Computed values

IO2PbSb (Cmcm) by vdW-DF-cx => energy of formation -1.2 eV per atom
potassium platinum oxide (K3PtO2) (C2/m) by r²SCAN => energy of formation -1.1 eV per atom
Zr-Mn compound Zr3Mn2 (I4/mmm) by r²SCAN => energy of formation 0.0 eV per atom
Eu-Zn-In compound EuZnIn (P63/mmc) by r²SCAN => energy of formation -0.5 eV per atom
Rh-Be-Zn-Al compound Rh4BeZnAl2 (I4/mmm) by r²SCAN => energy of formation -0.9 eV per atom
calcium manganese ruthenium oxide (Ca2MnRuO6) (P21/c) by r²SCAN => energy of formation -2.4 eV per atom
CaVO3 (P4mm) by r2SCAN+U+rVV10 => energy of formation -2.9 eV per atom
AsTeCl (P3m1) by r2SCAN+rVV10 => energy of formation -0.4 eV per atom